Task: estimate the rev-vdW-DF2 result for CHCHCCHCH* → CHCHCCH* + CH* on Co/Si-terminated CoSi2(110) (remark: not checked against measurements).
Answer: energy change of the surface reaction, each species adsorbed on its own 0.84 eV